First-principles data

[RPBE at r2SCAN's lattice] diamond cubic Si, N at a substitutional site, charge +1, Td symmetry: N–Si separation averaged over 4 neighbours of the defect's nitrogen atom (64-site supercell, single-k-point sampling) = 2.046 Å